Computed values

- (101)-oriented alpha-cristobalite SiO2 with 4.9 Q3 Si-OH surface sites per nm², band of the scissor of CH2 bonded to C and N (mixed with the antisymmetric deformation of CH3 bonded to C; one mode per cell) at the reacting site before the step O-Hf(NEtMe)(OH)2* + H2O → O-Hf(OH)3* + HNEtMe (earlier: Hf(NEtMe)4 binds at O-H and loses NEtMe as HNEtMe, then H2O replaces the grafted group's NEtMe with OH, releasing HNEtMe (twice)), 1.6 nm² per periodic cell: r²SCAN+rVV10 (remark: such values missed their lab check in r2SCAN+rVV10) harmonic vibrational frequency 1470 cm^-1, harmonic wavenumber with deuterium substituted for hydrogen 1060 cm^-1